DFT results

Task: estimate the MACE-MPA-0 (machine-learned potential) result for monoclinic NbZrNO3 [P21].
Answer: lowest optical phonon at the zone centre (negative if imaginary) 116.4 cm⁻¹

Q: What does PBEsol give for orthorhombic PbKF2Br [Cmcm]?
A: The lowest optical phonon at the zone centre (negative if imaginary) is 46.52 cm⁻¹.

Q: What does PET-OMat-S (machine-learned potential) give for Zr6CuTe2 [P-62m]?
A: The lowest optical phonon at the zone centre (negative if imaginary) is 87.45 cm⁻¹.

Task: estimate the PBEsol result for triclinic SnRbCl2I [P-1].
Answer: lowest optical phonon at the zone centre (negative if imaginary) 11.12 cm⁻¹

Task: estimate the rVV10 result for ZrTi2Sn2Se10 [C2/m].
Answer: lowest optical phonon at the zone centre (negative if imaginary) -92.56 cm⁻¹

Q: What does PET-OMat-S (machine-learned potential) give for rhombohedral Cu3Si2 [R-3m]?
A: The lowest optical phonon at the zone centre (negative if imaginary) is 81.63 cm⁻¹.

Q: What does r²SCAN give for RuCo2PtAl4 [R-3m]?
A: The lowest optical phonon at the zone centre (negative if imaginary) is 120.4 cm⁻¹.

Q: What does MACE-MPA-0 (machine-learned potential) give for tetragonal Mn2BaPAs [I4mm]?
A: The lowest optical phonon at the zone centre (negative if imaginary) is 97.78 cm⁻¹.

Task: estimate the PBEsol result for hexagonal Sn4Mn6LaGe2 [P6/mmm].
Answer: lowest optical phonon at the zone centre (negative if imaginary) 81.41 cm⁻¹

Task: estimate the MACE-MPA-0 (machine-learned potential) result for monoclinic Cu2GeO3 [Cc].
Answer: lowest optical phonon at the zone centre (negative if imaginary) 49.33 cm⁻¹

Task: estimate the PBEsol result for YScIrNi [F-43m].
Answer: lowest optical phonon at the zone centre (negative if imaginary) 103.2 cm⁻¹

Task: estimate the PBEsol result for LaRhSi2 [Cmcm].
Answer: lowest optical phonon at the zone centre (negative if imaginary) 78.93 cm⁻¹

Q: What does PET-OMat-S (machine-learned potential) give for tetragonal RhZrHf4 [P4/mmm]?
A: The lowest optical phonon at the zone centre (negative if imaginary) is 49.69 cm⁻¹.

Task: estimate the LDA result for CaLa2O2 [I4/mmm].
Answer: lowest optical phonon at the zone centre (negative if imaginary) 68.31 cm⁻¹

Task: estimate the PET-MAD-S 1.6 (machine-learned potential) result for tetragonal CuPtZr4 [I422].
Answer: lowest optical phonon at the zone centre (negative if imaginary) 91.49 cm⁻¹

Task: estimate the PBEsol result for Ru3Rh3Co2 [R-3m].
Answer: lowest optical phonon at the zone centre (negative if imaginary) 57.94 cm⁻¹

Q: What does PBEsol give for tetragonal BZrN2Cl [I-4m2]?
A: The lowest optical phonon at the zone centre (negative if imaginary) is 166.7 cm⁻¹.

Q: What does PBEsol give for trigonal Zn2LaSrSi2 [P-3m1]?
A: The lowest optical phonon at the zone centre (negative if imaginary) is 94.55 cm⁻¹.

Task: estimate the PBEsol result for tetragonal Nb2TiZr2N5 [I4mm].
Answer: lowest optical phonon at the zone centre (negative if imaginary) 100.9 cm⁻¹

Task: estimate the rVV10 result for rhombohedral RuAg2Br6 [R-3].
Answer: lowest optical phonon at the zone centre (negative if imaginary) 30.22 cm⁻¹

Task: estimate the PBEsol result for monoclinic VNb5 [C2/m].
Answer: lowest optical phonon at the zone centre (negative if imaginary) 118.3 cm⁻¹

Q: What does MEAM (force field) give for orthorhombic Ni3CoFe2 [Cmmm]?
A: The lowest optical phonon at the zone centre (negative if imaginary) is 168.9 cm⁻¹.

Task: estimate the PBEsol result for In2AlAs2Sb [Cm].
Answer: lowest optical phonon at the zone centre (negative if imaginary) 44.59 cm⁻¹

Q: What does PBEsol give for orthorhombic AlIn5As3Sb3 [Amm2]?
A: The lowest optical phonon at the zone centre (negative if imaginary) is 16.88 cm⁻¹.